Computed values

r2SCAN+rVV10 predicts that Sb2O2S [#11] has an electron m* (∥ b) of 0.36 m_e, an electron mass 8° off the a-axis of 2.1 m_e and an electron effective mass m_e* at 8° from the (001) normal of 6.6 m_e.
DFT (r2SCAN) gives BaRhAsF [P4/nmm] an interband contribution to ε_2 at 3 eV of 7.4 and an interband contribution to ε_2 at 5 eV of 4.1.